{"compound": "missing O atom with S added, near the boundary of amorphous SiO2 on amorphous InGaZnO4 (model 2)", "system": "at a depth of 1.2 Å in amorphous InGaZnO4 from interface 1", "method": "TASK", "remark": "one site in one model; shallow levels aren't counted; includes a wider rearrangement of the stack; its depth differs with its charge", "stable charge state q at EF = EV (amorphous InGaZnO4) [e]": 2, "charge state of lowest formation energy at the conduction band minimum of amorphous InGaZnO4 [e]": 0.00}
{"compound": "an O vacancy with added N near the interface of amorphous Al2O3 on amorphous InGaZnO4", "system": "0.4 Å into the amorphous Al2O3 from interface 2", "method": "DFT (r2SCAN)", "remark": "one site in one model; shallow levels aren't counted; includes a wider rearrangement of the stack", "stable charge state q at EF = EV (amorphous InGaZnO4) [e]": 4, "charge state of lowest formation energy at the conduction band minimum of amorphous InGaZnO4 [e]": -1}